Computed values

K2RbBi [Fm-3m]
functional: PET-MAD-S 1.6 (machine-learned potential)
remark: doubtful: the cell and its end members may not have kept one structure
energy of mixing from Rb3Bi and K3Bi in the Fm-3m structure: -21.72 meV/atom